First-principles data

Crystal	Space group	Functional	Result
monoclinic Cs4As2S5	Cm	r2SCAN+rVV10	hole effective mass at 2° from the normal to the ab plane 4.7 m₀; mh* (∥ b) 7.4 m₀; effective hole mass along a direction 2° from the a axis 9.7 m₀
monoclinic Zn2Mn(PO4)2	P21/c	r2SCAN+U	effective hole mass along a direction 2° from the a axis 20 m₀; mh* (∥ b) 31 m₀; hole effective mass at 2° from the normal to the ab plane 49 m₀